monoclinic SrBiCuOSe2 (P21/m, monoclinic); r²SCAN; electric field gradient (EFG) Vzz at oxygen nuclei 8.80 ×10²¹ V/m²; ηQ(O) 0.01; magnitude of e²qQ/h at the O site 5.44 MHz; highest ν_NQR(O) 1.63 MHz
monoclinic VMnPd3 (C2/c, monoclinic); r²SCAN; electric field gradient (EFG) Vzz at vanadium nuclei 0.81 ×10²¹ V/m²; ηQ(V) 0.78; magnitude of e²qQ/h at the V site 1.02 MHz; highest ν_NQR(V) 0.205 MHz; electric field gradient (EFG) Vzz at manganese nuclei 0.95 ×10²¹ V/m²; ηQ(Mn) 0.98